r2SCAN meta-GGA gives an ordered alloy formed by replacing 1 out of every 16 Mo atoms with Ga in molybdenum (space group Im3̄m) (Mo₁₅Ga (Pm-3m), neutral cell, [100] uniaxial tension with lateral and shear stresses relaxed) a transverse strain (perpendicular to the load and to [010], at 1% tensile strain) of -0.3 %, a transverse strain (perpendicular to the load and to [010], at 2.5% tensile strain) of -0.7 %, a transverse strain (perpendicular to the load and to [010], at 5% tensile strain) of -1.3 %, a transverse strain (perpendicular to the load and to [010], at 7.5% tensile strain) of -2.0 %, a transverse strain (perpendicular to the load and to [010], at 10% tensile strain) of -2.8 % and a transverse strain (perpendicular to the load and to [010], at 12.5% tensile strain) of -3.6 %.